formula & space group & case & functional & remark & top zone-centre optical mode [1/cm] \\
\hline
KMgCuS2 & P2/c & at 4.5 GPa & GGA-PBEsol & without LO-TO splitting & 437 \\
Ni-Au-Ag compound Ni$_2$AuAg$_3$ & No. 123 & - & HSE & doubtful; without LO-TO splitting & 192 \\